DFT results

Calculations on the complex formed by boron on a lattice site and nitrogen on a lattice site (BSi–NSi) in diamond cubic silicon (Fd-3m) (charge -1, spin 1/2, about C3v symmetry, nucleus: Si with 1 B at 2.01 Å and 3 Si at 2.36 to 2.38 Å, 2.01 Å from the atom with the most spin, mean of 3 alike) with hybrid DFT (HSE06) (remark: sensitive to the k-mesh) yield a Voronoi spin population of the atom of 0.016 electrons, a s-orbital spin population in the atom's PAW sphere of -0.003 electrons, a l = 1 component of the spin population in the atom's PAW sphere of -0.008 electrons and a d-orbital spin population in the atom's PAW sphere of 0.008 electrons. Calculations on interstitial indium (In(i)) in ZB indium(III) phosphide (charge +2, spin 1/2, about Td symmetry, nucleus: P with 4 In at 2.55 Å, 10.55 Å from the atom with the most spin, mean of 12 alike) with hybrid DFT (HSE06) yield a Voronoi spin population of the atom of 0.003 electrons and a l = 1 component of the spin population in the atom's PAW sphere of 0.002 electrons. Calculations on interstitial N next to interstitial N in 4H-SiC (P63mc) (4H polytype, charge -1, spin 1/2, about C1 symmetry, nucleus: C with 4 Si at 1.82 to 1.94 Å, 2.36 Å from the atom with the most spin) with r2SCAN on HSE06 geometries (remark: this charge is never the stable one) yield a Voronoi spin population of the atom of 0.063 electrons. With r2SCAN on HSE06 geometries, we obtain for O on N's site in beta-Si3N4 (P63/m) (charge -2, spin 1/2, on the N site with 3 Si at a mean 1.74 Å, about C1 symmetry, nucleus: Si with 1 O at 1.65 Å and 3 N at 1.75 to 1.82 Å, with the most spin) (remark: this charge is never the stable one) a Voronoi spin population of the atom of 0.266 electrons. Calculations on a zinc-for-gallium substitution (ZnGa) in beta-gallium(III) oxide (charge 0, spin 1/2, on the Ga site with 4 O at a mean 1.84 Å, about Cs symmetry, nucleus: Ga with 6 O at 1.88 to 2.10 Å, 4.35 Å from the atom with the most spin, mean of 2 alike) with hybrid DFT (HSE06) yield a Voronoi spin population of the atom of 0.000 electrons. Calculations on an oxygen vacancy (VO) in hafnon (hafnium orthosilicate) (charge -1, spin 1/2, about Cs symmetry, nucleus: Hf with 7 O at 2.11 to 2.26 Å, 3.36 Å from the atom with the most spin) with r2SCAN on HSE06 geometries (remark: this charge is never the stable one) yield a Voronoi spin population of the atom of 0.235 electrons. With PBEsol on HSE06 geometries, we obtain for the complex formed by an arsenic-for-silicon substitution and a nitrogen-for-oxygen substitution (AsSi–NO) in α-quartz silicon dioxide (P3_221) (charge +1, spin 1/2, about C1 symmetry, nucleus: Si with 3 O at 1.59 to 1.60 Å and 1 N at 1.76 Å, 1.76 Å from the atom with the most spin) a Voronoi spin population of the atom of -0.002 electrons. Calculations on Fe on Al's site in alpha-Al2O3 (R-3c) (charge 0, spin 5/2, about C3 symmetry, nucleus: Fe with 6 O at 1.92 to 2.07 Å, part of the defect and with the most spin) with r2SCAN on HSE06 geometries yield a Voronoi spin population of the atom of 4.173 electrons. Calculations on Fe on Si's site in Si2N2O (Cmc21) (charge +1, spin 3/2, about C1 symmetry, nucleus: Si with 1 O at 1.61 Å and 3 N at 1.71 to 1.76 Å, 3.14 Å from the atom with the most spin) with PBEsol on HSE06 geometries (remark: the ground state is unsure) yield a Voronoi spin population of the atom of 0.013 electrons. With DD-PBE0 on HSE06 geometries, we obtain for a tantalum interstitial defect (Ta(i)) in monoclinic hafnia (P2_1/c) (charge -2, spin 1/2, about C1 symmetry, nucleus: Hf with 7 O at 2.04 to 2.28 Å, 3.5 Å from the atom with the most spin) (remark: this charge is never the stable one) a Voronoi spin population of the atom of 0.022 electrons. With PBEsol on HSE06 geometries, we obtain for the complex formed by a copper-for-zinc substitution and an oxygen vacancy (CuZn–VO) in wurtzite zinc(II) oxide (P6_3mc) (charge +2, spin 1/2, about Cs symmetry, nucleus: Cu with 3 O at 1.85 to 1.89 Å, part of the defect and with the most spin) a Voronoi spin population of the atom of 0.523 electrons. Calculations on an iron-for-zirconium substitution (FeZr) in m-zirconium dioxide (charge +2, spin 3, about C1 symmetry, nucleus: Zr with 7 O at 2.04 to 2.28 Å, 3.13 Å from the atom with the most spin) with r2SCAN on HSE06 geometries yield a Voronoi spin population of the atom of 0.001 electrons. Calculations on the complex formed by a phosphorus-for-germanium substitution and a silicon vacancy (PGe–VSi) in zinc-blende SiGe (an ordered alloy, charge -1, spin 1, about C3v symmetry, nucleus: Ge with 4 Si at 2.40 to 2.42 Å, 4.12 Å from the atom with the most spin, mean of 6 alike) with DD-PBE0 on HSE06 geometries (remark: the ground state is unsure) yield a Voronoi spin population of the atom of 0.031 electrons. Calculations on a copper-for-titanium substitution (CuTi) in anatase (titania) (charge +2, spin 5/2, about Cs symmetry, nucleus: Ti with 6 O at 1.83 to 2.32 Å, 3.33 Å from the atom with the most spin) with DD-PBE0 on HSE06 geometries (remark: a lower, rearranged state exists) yield a Voronoi spin population of the atom of -0.037 electrons. With r2SCAN on HSE06 geometries, we obtain for the complex formed by a gallium vacancy and a hydrogen interstitial defect (V(Ga)–H(i)) in zinc-blende gallium(III) arsenide (charge -1, spin 1/2, about Cs symmetry, nucleus: As with 4 Ga at 2.45 to 2.47 Å, 4.15 Å from the atom with the most spin, mean of 2 alike) (remark: probably depends on the cell's size) a Voronoi spin population of the atom of 0.023 electrons. With r2SCAN on HSE06 geometries, we obtain for a nickel interstitial defect (Ni(i)) in alpha-gallium(III) nitride (charge +2, spin 1, about C3v symmetry, nucleus: Ga with 4 N at 1.91 to 2.01 Å and 1 Ni at 2.63 Å, 2.63 Å from the atom with the most spin, mean of 3 alike) a Voronoi spin population of the atom of -0.002 electrons. Calculations on an oxygen divacancy (VO–VO) in cubic yttria (charge -1, spin 1/2, about C2 symmetry, nucleus: Y with 6 O at 2.24 to 2.38 Å, 3.95 Å from the atom with the most spin, mean of 2 alike) with hybrid DFT (HSE06) yield a Voronoi spin population of the atom of 0.053 electrons, a s-orbital spin population in the atom's PAW sphere of 0.001 electrons, a l = 1 component of the spin population in the atom's PAW sphere of 0.008 electrons, a d-orbital spin population in the atom's PAW sphere of 0.026 electrons and a f-projected spin magnetization within the atom's PAW sphere of 0.002 electrons. Calculations on the complex formed by a fluorine-for-oxygen substitution and a nitrogen-for-oxygen substitution (FO–NO) in IGZO (P2/m) (Ga and Zn ordered in rows, charge +1, spin 1/2, on the O site with 2 Ga and 2 Zn at a mean 2.03 Å and the O site with 3 In and 1 Zn at a mean 2.12 Å, about Cs symmetry, nucleus: F with 1 Zn at 2.20 Å and 3 In at 2.29 to 2.30 Å, part of the defect, 2.86 Å from the atom with the most spin) with r2SCAN on HSE06 geometries yield a Voronoi spin population of the atom of 0.007 electrons.